fluorine-terminated m-ZrO2(-111) with a F surface density of 18.0 nm⁻², top Zr atom (originally bonded to 6 F; already out on the surface, 6.4 Å from its lattice site) carrying 2 HCOO (the surface has 2 F fewer), in a rebuilt form of the surface, 1.33 nm² cell
functional: r2SCAN+rVV10
remark: includes a rearrangement of the surface; the surface has many rebuilt forms, and lower ones may exist; the surface is metastable, as it has a lower form
Zr Bader charge: 2.82 e
total Bader charge on the ligands: -1.29 e
Δz of the Zr atom (positive outward): -1.30 Å
shortest bond distance from the Zr atom to the surface: 2.15 Å
remaining surface coordination of the Zr atom, ligands excluded: 4

rhombohedral Bi2Se3, substitutional zirconium on the bismuth site
functional: r2SCAN+rVV10
Bader charge on Zr for defect charge state q = +1: 2.03 e

β-ZrF4(100) carrying one extra ZrF4 formula unit, added Zr atom (originally bonded to 6 F) carrying 4 NH2 (the surface has 4 F fewer), 1.54 nm² cell
functional: r2SCAN+rVV10
remark: a state may be metastable
Zr Bader charge: 2.65 e
total Bader charge on the ligands: -2.16 e
Δz of the Zr atom (positive outward): -0.13 Å
shortest bond distance from the Zr atom to the surface: 2.08 Å
remaining surface coordination of the Zr atom, ligands excluded: 3